Simulation summary

| compound | case | method | remark | result |
|---|---|---|---|---|
| gas-phase ligand exchange Ni(acac)2 + AlH(CH3)2 → NiH(acac) + Al(acac)(CH3)2 | acac: acetylacetonate | ωB97X-D3(BJ) | a ground state's spin is unsure | reacting Ni-O bond length in reactant 1 1.93 angstrom; Ni-O Mayer BO (reacting bond, reactant 1) 1.03; Ni partial charge in the first reactant (Hirshfeld scheme) 0.42 e |
| the transition state of the gas-phase silylation Ni(dmap)2 + Si2H6 → Ni(SiH3)(dmap) + SiH3OCH(CH2N(CH3)2)(CH3) | singlet path; dmap: 1-dimethylamino-2-propoxide | ωB97X-D3(BJ) | spin-contaminated | bond-breaking Ni···O distance 1.93 angstrom; MBO(Ni–O) for the breaking bond 0.83; scissile Si–Si bond length 2.47 angstrom; Si-Si Mayer bond order (breaking bond) 0.76; r_Ni–Si (forming bond) 2.57 angstrom; Mayer bond order between the bond-forming Ni and Si atoms 0.34 |